crystal  symmetry  case  functional  remark  result
Ti-Mo compound Ti₂Mo₃  R3̄m  (112̄0) slab, 13.2 Å film  rVV10  -  average DOS within approximately ±0.2 eV of the Fermi level 1.038 states/eV per atom
strontium magnesium platinum germanide (SrMg₂PtGe)  I4mm  neutral native Pt interstitial (Ptᵢ), 25-atom cell, from the pure elements  optB86b-vdW  doubtful: it includes the strain energy of another functional's geometry  formation enthalpy 0.15 eV